| Crystal | Space group | Case | Functional | Result |
|---|---|---|---|---|
| Cd4Al2AsPN8 | Pm | - | r2SCAN | density 6.004 g/cc; average nearest-neighbor distance 1.870 Å; unit-cell edge length a 5.360 Å; lattice parameter b 6.221 Å; c lattice constant 5.985 Å; interaxial angle β in the conventional cell 90.02 deg |
| Mg2SeTe | I-42d | (001) plane strained biaxially by -2.4% | PBEsol | energy difference ΔE with respect to the unstrained lattice 4.157 meV/atom; average in-plane stress (σxx + σyy)/2 (tensile > 0) -0.968 GPa |
| Tl3In2Cl2Br3 | Cm | - | HSE06 | computed min. direct gap 2.545 eV |
| Sn2Si4GeC | Cmm2 | - | r2SCAN | formation energy from the elements 0.3 eV atom⁻¹ |